| formula | system | functional | remark | λ_eff of the electrode/film interface [Å] |
|---|---|---|---|---|
| a shorted capacitor of polar (Pca21) ZrO2 (001) between Ti-ended TiN(111) electrodes | 8 cation planes thick, rock-salt TiN strained to fit the film, abrupt single-domain model, polarization counted from cubic fluorite, with 1/2 N added for each outermost cation at its top interface, at the bottom electrode | r²SCAN+rVV10 | this method missed its lab check; a band edge is near the Fermi level in r2SCAN+rVV10, so carriers may spill into the film; includes any change in the interface's bonding | 0.065 |